DFT results

1. triclinic ordered GeSe₀.₇₅S₀.₂₅ [P1̄, no. 2], As_Ge, Wyckoff 2i, x = 0.24, y = 0.87, z = 0.38, growth conditions giving the defect its lowest formation energy: r²SCAN+rVV10 with HSE06 band edges defect formation energy at mid-gap 1.07 eV
2. aluminum nitride (AlN), Er_Al, Δμ at the growth limit of lowest defect ΔH_f: r²SCAN with HSE06 band edges defect formation energy at mid-gap 1.95 eV
3. trigonal aluminum arsenate (AlAsO₄) [P3₁21, no. 152], Mo_As, Δμ at the growth limit of lowest defect ΔH_f: r²SCAN with HSE06 band edges defect formation energy at mid-gap 0.53 eV
4. monoclinic ordered Hg₀.₅Zn₀.₅S [Cm, no. 8], Li_Zn, 2a (0.75, 0, 0.24), allowed μ_i giving the lowest defect ΔH_f: r²SCAN with HSE06 band edges (remark: further charges may be stable) defect formation energy at mid-gap 0.23 eV
5. trigonal Hf₂N₂S [P3̄m1, no. 164], Sᵢ, Δμ at the growth limit of lowest defect ΔH_f: r²SCAN with HSE06 band edges (remark: further charges may be stable) defect formation energy at mid-gap 4.24 eV
6. orthorhombic Ba₂MgBi₂ [Cmc2₁, no. 36], v_Ba, 4a (0, 0.03, 0), allowed μ_i giving the lowest defect ΔH_f: r²SCAN+rVV10 with HSE06 band edges (remark: further charges may be stable) defect formation energy at mid-gap 1.68 eV
7. pseudocubic Si₃P₄ [P4̄3m, no. 215], Nb_Si, Δμ at the growth limit of lowest defect ΔH_f: r²SCAN with HSE06 band edges defect formation energy at mid-gap 2.49 eV
8. orthorhombic indium gallium zinc oxide (ZnInGaO₄) [Cmcm, no. 63], Hᵢ, Δμ at the growth limit of lowest defect ΔH_f: r²SCAN with HSE06 band edges defect formation energy at mid-gap -0.73 eV
9. Ba3SrO4 [Cmmm], Sr on Ba's site, site 4f at 0.25 0.25 0.5, in the growth that favours it most: r²SCAN with HSE06 band edges (remark: Its formation energy is below zero at every Fermi level, so either the crystal takes up this defect in bulk, or a competing phase that would limit it isn't listed) defect formation energy at mid-gap -0.15 eV
10. monoclinic antimony selenide (Sb₂Se₃) [C2/m, no. 12], As_Se, Wyckoff 4i, x = 0.47, y = 0, z = 0.71, growth conditions giving the defect its lowest formation energy: r²SCAN+rVV10 with HSE06 band edges defect formation energy at mid-gap 0.43 eV
11. MgCd7Te8 [F-43m], F on Te's site, site 16e at 0.12 0.12 0.12, in the growth that favours it most: r²SCAN+rVV10 with HSE06 band edges defect formation energy at mid-gap 2.17 eV
12. Ag2CdSnS4 [Pc], Sb on Sn's site, in the growth that favours it most: r²SCAN+rVV10 with HSE06 band edges (remark: further charges may be stable) defect formation energy at mid-gap 0.59 eV